| Compound | Case | Functional | Remark | Energy change on dissociation at 0 K [eV] |
|---|---|---|---|---|
| the gas-phase dissociation SnH3I⁺ → SnH3 + I⁺ | - | ωB97M-V//ωB97X-D3(BJ) | not checked against measurements | 3.91 |
| cleavage of free CFI⁺ into CI and F with the charge retained on the F fragment | - | ωB97M-V//ωB97X-D3(BJ) | not checked against measurements | 13.14 |
| rearranged ZrH₂Cl₂⁺ → ZrH₂Cl + Cl⁺ (gas phase) | - | ωB97M-V//ωB97X-D3(BJ) | not checked against measurements; a structure keeps a stray imaginary mode | 9.76 |
| PH⁺ + Br dissociation pathway of isolated PHBr⁺ | - | ωB97M-V//ωB97X-D3(BJ) | not checked against measurements | 3.86 |
| the gas-phase dissociation MoO2(OMe)⁺ → MoO(OMe) + O⁺ | - | ωB97M-V//ωB97X-D3(BJ) | not checked against measurements | 11.26 |
| the gas-phase dissociation MnS⁻ → Mn + S⁻ | - | ωB97M-V//ωB97X-D3(BJ) | not checked against measurements; a ground state's spin is unsure | 2.42 |
| cleavage of free HfH₂Cl⁺ into HfHCl and H with the charge retained on the H fragment | - | ωB97M-V//ωB97X-D3(BJ) | not checked against measurements; spin-contaminated | 9.14 |
| gas-phase dissociation TaF5(PMe3)⁻ → TaF4(PMe3) + F⁻ | - | ωB97M-V//ωB97X-D3(BJ) | not checked against measurements | 3.51 |
| gas-phase elimination of the OH⁻ anion from W(OH)₄⁻ to leave W(OH)₃ | - | ωB97M-V//ωB97X-D3(BJ) | not checked against measurements; a ground state's spin is unsure | 3.55 |
| the gas-phase dissociation InMe3(OMe2)⁻ (in loosely held pieces) → InMe3⁻ + Me2O | - | ωB97M-V//ωB97X-D3(BJ) | not checked against measurements; the ion is at best metastable; a dipole-bound anion wouldn't show in this basis | 0.20 |
| gas-phase dissociation α-terpinene⁺ → C7H9 (SMILES CC1=CC=[C]CC1) + iPr⁺ | parent molecule: 1-isopropyl-4-methyl-1,3-cyclohexadiene | ωB97M-V//ωB97X-D3(BJ) | not checked against measurements | 4.24 |
| gas-phase dissociation Mg(NH2)(NEt2)⁺ → Mg(NH2)⁺ + NEt2 | - | ωB97M-V//ωB97X-D3(BJ) | not checked against measurements | 3.01 |
| gas-phase dissociation InCpMe2⁺ → InCpMe + CH3⁺ | - | ωB97M-V//ωB97X-D3(BJ) | not checked against measurements | 4.86 |
| the gas-phase dissociation NiCl2(SMe2)⁺ → NiCl2⁺ + Me2S | - | ωB97M-V//ωB97X-D3(BJ) | not checked against measurements; a ground state's spin is unsure; spin-contaminated | 3.17 |
| gas-phase dissociation IrH(chd)⁺ → Ir(chd) + H⁺ | chd: 1,3-cyclohexadiene | ωB97M-V//ωB97X-D3(BJ) | not checked against measurements | 9.72 |
| F atom loss from gas-phase AlHF⁻ to give AlH⁻ | - | ωB97M-V//ωB97X-D3(BJ) | not checked against measurements | 6.43 |
| the gas-phase dissociation GaH2Cl⁺ → GaHCl + H⁺ | - | ωB97M-V//ωB97X-D3(BJ) | not checked against measurements | 6.08 |
| SnBr₂I⁺ + Br dissociation pathway of isolated SnBr₃I⁺ | - | ωB97M-V//ωB97X-D3(BJ) | not checked against measurements | 1.16 |
| the gas-phase dissociation SnH⁺ → Sn + H⁺ | - | ωB97M-V//ωB97X-D3(BJ) | not checked against measurements; an atom's spin-orbit lowering may be too small | 8.73 |
| F atom loss from gas-phase RuF₃(NH₂)⁻ to give RuF₂(NH₂)⁻ | - | ωB97M-V//ωB97X-D3(BJ) | not checked against measurements | 4.93 |
| the gas-phase dissociation Zn(SMe)⁺ → Zn⁺ + SMe | - | ωB97M-V//ωB97X-D3(BJ) | not checked against measurements | 2.57 |
| gas-phase elimination of the OH⁻ anion from Rh(OH)₃⁻ to leave Rh(OH)₂ | - | ωB97M-V//ωB97X-D3(BJ) | not checked against measurements | 3.07 |
| gas-phase elimination of an atomic oxygen anion from SnO(OH)⁻ to leave Sn(OH) | - | ωB97M-V//ωB97X-D3(BJ) | not checked against measurements | 4.79 |
| gas-phase elimination of an atomic oxygen anion from IrOCl⁻ to leave IrCl | - | ωB97M-V//ωB97X-D3(BJ) | not checked against measurements; unsure, as CCSD(T) disagrees; a ground state's spin is unsure | 6.15 |
| the gas-phase dissociation Ir(hfac)(C2H4)⁻ → Ir(C2H4)⁻ + hfac | hfac: hexafluoroacetylacetonato | ωB97M-V//ωB97X-D3(BJ) | not checked against measurements; a ground state's spin is unsure; spin-contaminated | 5.36 |
| gas-phase dissociation HfCl(OMe)⁻ → HfCl⁻ + OCH3 | - | ωB97M-V//ωB97X-D3(BJ) | not checked against measurements | 5.65 |
| gas-phase dissociation WF5(NHtBu)⁻ → WF5⁻ + NHtBu | - | ωB97M-V//ωB97X-D3(BJ) | not checked against measurements | 3.56 |
| the gas-phase dissociation Nb(O)Me⁺ → NbO + CH3⁺ | - | ωB97M-V//ωB97X-D3(BJ) | not checked against measurements | 5.13 |
| Co(SiH₃)(CO)₃⁻(g) → Co(SiH₃)(CO)₂⁻(g) + CO(g) | - | ωB97M-V//ωB97X-D3(BJ) | not checked against measurements; the double hybrid and the other functionals disagree | 1.46 |
| cleavage of free BH₂(SiH₃)⁺ into BH₂ and SiH₃ with the charge remaining on BH₂ | - | ωB97M-V//ωB97X-D3(BJ) | not checked against measurements | 2.30 |
| H atom loss from gas-phase GeHBr⁻ to give GeBr⁻ | - | ωB97M-V//ωB97X-D3(BJ) | not checked against measurements | 2.79 |
| gas-phase dissociation AlH2(OMe)⁻ → AlH(OMe)⁻ + H | - | ωB97M-V//ωB97X-D3(BJ) | not checked against measurements | 2.44 |